| Formula | System | Functional | Remark | Result |
|---|---|---|---|---|
| SiHCl₃(ads) → SiCl₃(ads) + H(ads) on tetragonal WSi₂(112) (Si termination, Si precoverage 14.5 nm⁻²) | A = 1.24 nm² | harmonic transition-state theory on rev-vdW-DF2 | this method missed its lab check on clean surfaces' barriers; the surface itself rearranges; the search may have missed a lower arrangement of the layer | base-10 logarithm of the per-site reverse rate constant in s⁻¹ at 300 °C and unit coverages -4.5 |
| the reaction Ru(cymene)(chd)* → Ru(cyclo[CH2CHCHCHCHCH])(cymene)* + H* on Ru(0001) | chd: 1,3-cyclohexadiene, cymene: p-cymene | harmonic transition-state theory on RPBE//rev-vdW-DF2 | an adsorbate's ring lies on the surface, and has nearly left its metal | base-10 logarithm of the per-site reverse rate constant in s⁻¹ at 300 °C and unit coverages 0.7 |
| the reaction Ir(C2H4)2(acac)* + H* → Ir(C2H4)2* + Hacac* on Ir(100) | Hacac: acetylacetone (enol), acac: acetylacetonate | harmonic transition-state theory on RPBE//rev-vdW-DF2 | a bond is so stretched that an adsorbate may be little more than its pieces; the saddle is only one stage's, and another may be higher; DFT didn't follow the whole path; an earlier saddle may be higher | base-10 logarithm of the per-site reverse rate constant in s⁻¹ at 300 °C and unit coverages -5.0 |
| the reaction Al(N(CH3)2)(EtCp)* → Al(EtCp)* + N(CH3)2* on Al/Ru-terminated RuAl(110) | - | harmonic transition-state theory on r²SCAN+rVV10//rev-vdW-DF2 | the same calculation in rev-vdW-DF2 missed its lab check on barriers; the slab's lower magnetic state isn't used | base-10 logarithm of the per-site reverse rate constant in s⁻¹ at 300 °C and unit coverages 7.8 |
| reaction Co(CH₂CHCH₂)(CO)₃* + O* → Co(CH₂CHCH₂)(CO)₂* + CO₂* on the Co(0001) surface | - | harmonic transition-state theory on RPBE//rev-vdW-DF2 | the saddle is only one stage's, and another may be higher; DFT didn't follow the whole path | base-10 logarithm of the per-site reverse rate constant in s⁻¹ at 300 °C and unit coverages -2.9 |
| Mo(PF₃)₆(ads) → Mo(PF₃)₅(ads) + PF₃(ads) on Mo₅Si₃(110) with Si termination | - | harmonic transition-state theory on RPBE//rev-vdW-DF2 | - | base-10 logarithm of the per-site reverse rate constant in s⁻¹ at 300 °C and unit coverages 4.5; log10 of the reaction probability per gas-surface collision at 300 °C -21.0 |
| SiH₃CH₃(ad) → SiH₂CH₃(ad) + H(ad) on Co/Si-terminated CoSi(100) precovered with 8.5 × 10¹⁴ Cl atoms/cm² | A = 1.17 nm² | harmonic transition-state theory on optB88-vdW//rev-vdW-DF2 | the same calculation in rev-vdW-DF2 missed its lab check on clean surfaces' barriers; the surface itself rearranges; the layer rearranges into a higher form than its reference, and a lower one may exist | base-10 logarithm of the per-site reverse rate constant in s⁻¹ at 300 °C and unit coverages 9.2 |
| reaction H2* → 2 H* on Si-terminated PtSi(011) (axes b < a < c) precovered with 15.8 Si per nm² | A = 1.58 nm² | harmonic transition-state theory on r²SCAN+rVV10//rev-vdW-DF2 | the same calculation in rev-vdW-DF2 missed its lab check on clean surfaces' barriers; the surface itself rearranges; the layer rearranges into a lower form than its reference; an adsorbed state may be short-lived; the search may have missed a lower arrangement of the layer | base-10 logarithm of the per-site reverse rate constant in s⁻¹ at 300 °C and unit coverages -2.5 |